We ran r2SCAN on YBeF5 (C2/c) and found that its nearest neighbours (Be–F) is 1.54 Å and its nearest neighbours (Y–F) is 2.17 Å.
When AcBrO (P4/nmm, No. 129) is calculated with r²SCAN shifted to the HSE06 gap, the onset of direct absorption at 1 per μm is 6.09 eV, the theoretical onset above band gap is 0.63 eV, the onset of direct absorption at 10 per μm is 6.85 eV, the direct absorption at 589 nm is 0.00 per μm and the efficiency of an ideal solar cell 0.5 μm thick by direct absorption is 0.0 %.
When CoMnTa (Imma, No. 74) is calculated with r2SCAN, the permittivity at 633 nm (ε1) is 1.3 and the permittivity at 633 nm (ε2) is 34.
When AlMnPt (P63/mmc, No. 194) is calculated with r2SCAN, the magnetisation is 1.04 T and the spin polarisation at Fermi level is -3 %.
We ran r2SCAN on SrAgTeF (P4/nmm) and found that its mean Bader charge (Ag) is 0.15 e, its mean Bader charge (Sr) is 1.62 e, its mean Bader charge (Te) is -0.90 e and its mean Bader charge (F) is -0.88 e.
We ran r2SCAN on Au3CaIn3Y2 (Amm2, No. 38) and found that its electrons per atom (filled shells, In 5p) is 2.5 and its band centre from the Fermi level (filled shells, In 5p) is -2.60 eV.
We ran r2SCAN on BaTiS3 (Pnma) and found that its energy above hull is 54 meV/atom, its cohesive energy is 5.01 eV/atom and its density is 4.17 g/cm³.
When CeCsF6Rb2 (P21/c, No. 14) is calculated with r²SCAN+U, the electrons per atom (filled shells, Cs 5p) is 5.9, the band centre from the valence band top (filled shells, Cs 5p) is -9.16 eV, the electrons per atom (filled shells, Rb 4p) is 6.0, the band centre from the valence band top (filled shells, Rb 4p) is -11.66 eV, the electrons per atom (filled shells, Ce 5d) is 1.0 and the band centre from the valence band top (filled shells, Ce 5d) is -5.80 eV.
When Zr3NiPtAuZn3 (P-6) is calculated with r2SCAN, the electrons per atom (filled shells, Au 5d) is 9.6, the band centre from the Fermi level (filled shells, Au 5d) is -5.38 eV, the electrons per atom (filled shells, Zn 3d) is 9.9 and the band centre from the Fermi level (filled shells, Zn 3d) is -7.37 eV.
When Cd3MnTe4 (Pmm2, No. 25) is calculated with r²SCAN+rVV10, the largest spin moment within a sphere is 4.36 μB.
When As4Hg2SiSn (I-4, No. 82) is calculated with r²SCAN+rVV10, the bulk modulus is 64 GPa.
We ran r²SCAN+rVV10 on C16H18O3 (P21, No. 4) and found that its theoretical least direct gap is 2.74 eV.
When LaMgNY2 (P4/mmm, No. 123) is calculated with r2SCAN, the mean Bader charge (La) is 0.86 e, the mean Bader charge (Y) is 1.17 e, the mean Bader charge (Mg) is -1.17 e and the mean Bader charge (N) is -2.03 e.
We ran r2SCAN on CaScAgSn (F-43m) and found that its absorption of a small sphere in water (400 to 700 nm) is 16 μm²/μm³ and its absorption of a small sphere in water (700 to 1350 nm) is 6.7 μm²/μm³.
When CaF6SrZn (P-31c, No. 163) is calculated with r2SCAN, the bulk over shear modulus is 2.71, the longitudinal sound speed is 5.16 km/s, the transverse sound speed is 2.57 km/s, the mean sound speed is 2.88 km/s, the Debye temperature is 344 K and the minimum lattice thermal conductivity is 0.92 W/(m K).
When Ba2Ca6Ir (Fm-3m, No. 225) is calculated with r2SCAN, the reflectance (450 nm) is 54 %, the reflectance (550 nm) is 49 %, the reflectance (633 nm) is 50 % and the reflectance (650 nm) is 50 %.
We ran r²SCAN+rVV10 on Ba2InO (Cmcm, No. 63) and found that its colour CIELAB (L*) is 75, its colour CIELAB (a*) is -2, its colour CIELAB (b*) is 7 and its colour CIELAB (C*) is 7.
We ran r²SCAN+rVV10 on Cl4FFr (C2/m, No. 12) and found that its mean Bader basin volume (Fr) is 42.1 Å³, its mean Bader basin volume (Cl) is 29.1 Å³ and its mean Bader basin volume (F) is 16.0 Å³.
When Ca6HfO8 (Fm-3m) is calculated with r2SCAN, the shear modulus is 74.2 GPa, the Young's modulus is 181 GPa, the Poisson ratio is 0.22, the density is 4.20 g/cm³, the hydrostatic bulk modulus is 109 GPa and the universal anisotropy index is 0.00.
When Mg2NiO4 (Imma, No. 74) is calculated with r²SCAN+U, the nearest neighbours (Ni–O) is 1.87 Å and the nearest neighbours (Mg–O) is 1.90 Å.
We ran r2SCAN on Ca2Pd2Pt (C2/c) and found that its theoretical band gap is 0.00 eV.
We ran r2SCAN on GaLa4OSn (Cmcm, No. 63) and found that its electrons per atom (filled shells, Ga 4p) is 2.3, its band centre from the Fermi level (filled shells, Ga 4p) is -1.21 eV, its electrons per atom (filled shells, Sn 5s) is 1.4, its band centre from the Fermi level (filled shells, Sn 5s) is -7.11 eV, its electrons per atom (filled shells, Sn 5p) is 3.1 and its band centre from the Fermi level (filled shells, Sn 5p) is -1.72 eV.
We ran r²SCAN shifted to the HSE06 gap on BMg2NbO6 (Pnma, No. 62) and found that its onset of direct absorption at 1 per μm is 5.50 eV, its theoretical onset above band gap is 0.16 eV, its onset of direct absorption at 10 per μm is 5.68 eV, its direct absorption at 589 nm is 0.00 per μm and its efficiency of an ideal solar cell 0.5 μm thick by direct absorption is 0.0 %.
When Co3HfP2 (C2/m, No. 12) is calculated with r2SCAN, the plasma frequency is 1.61 eV, the rms Fermi velocity is 1.90 ×10⁵ m/s, the resistivity times mean free path is 39.7 ×10⁻¹⁶ Ω m², the lowest plasma frequency is 1.07 eV, the highest plasma frequency is 2.01 eV and the resistivity times mean free path along best axis is 27.3 ×10⁻¹⁶ Ω m².